First-principles data

DFT-r2SCAN predicts that the B1 MgSe(311) surface (terminated by half a plane of Mg, with Se beneath) has an outer atoms move out from slab middle (Mg) of -0.54 Å.

r2SCAN+rVV10 gives the (0001) surface of P (P-3m1) (ending in P over P, from the bulk band edges) an ionization potential of 5.07 eV.

DFT-r2SCAN gives the dilute limit of Sn doping in ordered TiGe0.75Si0.25 (#11) (remark: it replaces Ge; with a chemical potential of 0.0 eV for the replaced atom) a heat of solution from its element of 1.27 eV.

r2SCAN+rVV10 with HSE06 band edges predicts that Sn on As's site in K2AgAs3Se6 (P21/c) (site 4e at 0.39 0.17 0.51) has a zero phonon line (electron capture at charge 0) of 1.43 eV, a relaxation energy (electron capture at charge 0) of 0.27 eV, a mean phonon energy (electron capture at charge 0) of 18 meV, a lower bound on the Huang Rhys factor (electron capture at charge 0) of 15.1, a classical barrier to nonradiative capture (electron capture at charge 0) of 1.28 eV and an emission peak if radiative (electron capture at charge 0) of 1.17 eV.

DFT-r2SCAN gives the Ca4YS5(001) surface (#139) (CaS-terminated, with CaS and YS beneath) a tensile surface stress averaged over directions of 1.1 N/m.

DFT-r2SCAN gives the low-temperature Ag7PS6 argyrodite(111) surface (terminated by S (out of Ag3S), with 3 Ag and Ag beneath, from the bulk band edges) an ionization potential of 5.55 eV.

r2SCAN+rVV10 predicts that a neutral Te vacancy in HgZnTe2 (I-42d) (Te-rich) (remark: ends as Hg on Te's site beside a vacancy of Hg) has a change of net moment of 0.0 μB.

DFT-r2SCAN predicts that the Ti3Ni4P4(100) surface (#6) (Ti-terminated, with Ni and 2 P beneath and, on the other side, Ni-terminated, with P beneath) has a mean surface energy of 1.78 J/m² and a mean tensile surface stress averaged over directions of -0.3 N/m.

DFT-r2SCAN predicts that the (210) surface of ZrCrP (Pnma) (ending in P over Zr) has a moment within spheres of topmost atoms (Cr) of 2.97 μB.

DFT-r2SCAN gives a neutral Se vacancy in Sc5SeS5 (C2/m) (Se-rich) a unrelaxed formation energy of 3.97 eV and a change of net moment of 0.0 μB.

DFT-r2SCAN predicts that the (010) surface of CaTaO2N (Pmc21) (ending in 2 O over O, from the bulk band edges) has an ionization potential of 5.17 eV.

DFT-r2SCAN predicts that the dilute limit of Si doping in TaW3 (#225) (remark: it replaces W; with a chemical potential of -0.03 eV for the replaced atom) has a heat of solution from its element of 0.57 eV.

HSE06 on a learned potential's paths predicts that Sc migration by the vacancy mechanism in half-Heusler ScPdSb (F-43m) (path: the easiest) has a migration barrier of 2.08 eV.

DFT-r2SCAN predicts that the Ag2B2Se3S(210) surface (#5) (S-terminated, with Ag beneath, from the bulk band edges) has an ionization potential of 5.53 eV.

r2SCAN+rVV10 predicts that a neutral calcium vacancy defect (VCa) in Ca3Bi2Te6 (#166) (Wyckoff 6c, x = 0, y = 0, z = 0.28, calcium-rich) has a formation energy of 4.81 eV.

r2SCAN+rVV10 with HSE06 band edges gives substitutional zinc on the indium site (ZnIn) in wurtzite InSb (#186) (growth conditions most conducive to defect formation) a formation energy with Fermi level in mid gap of 0.13 eV.

r2SCAN+rVV10 predicts that the spinel Y2ZnSe4(100) surface (terminated by half a plane of Zn, with Y2Se4 beneath) has a mean surface energy of 0.64 J/m², a filled surface states above valence top of 0.32 eV and a mean tensile surface stress averaged over directions of -0.1 N/m.

DFT-r2SCAN gives the (10-1) surface of PdScF6 (P-1) (ending in F over 2 F, from the bulk band edges) an ionization potential of 8.05 eV.

r2SCAN+rVV10 with HSE06 band edges gives a hydrogen vacancy defect (VH) in C9H5CrNO4 (#14) (4e (0.47, 0.16, 0.99)) a zero phonon line (electron capture at charge +1) of 2.01 eV, a relaxation energy (electron capture at charge +1) of 0.55 eV, a mean phonon energy (electron capture at charge +1) of 109 meV, a lower bound on the Huang Rhys factor (electron capture at charge +1) of 5.1, a classical barrier to nonradiative capture (electron capture at charge +1) of 0.96 eV and an emission peak if radiative (electron capture at charge +1) of 1.46 eV.

DFT-r2SCAN predicts that Cd and O on each other's sites in CdO (I4/mcm) (charge: 0) has an energy to exchange two nearby atoms of 7.33 eV.

DFT-r2SCAN gives the InSbS4(010) surface (#74) (terminated by half a plane of SbS2, with S beneath, from the bulk band edges) an electron affinity of 6.34 eV.

r2SCAN with HSE06 band edges gives Mg on Sc's site in Sr6Sc2Al4O15 (C2) a transition level above valence band (0/-1) of 1.31 eV and a transition level below conduction band (0/-1) of 4.46 eV.

r2SCAN+rVV10 gives the BaMnSbF(101) surface (#129) (Ba-terminated, with MnF beneath) a surface energy of 0.80 J/m².

DFT-r2SCAN gives the cubic SrZrO3(210) surface (terminated by half a plane of SrO, with ZrO2 beneath) an empty surface states below conduction bottom of 0.24 eV and a tensile surface stress averaged over directions of 2.0 N/m.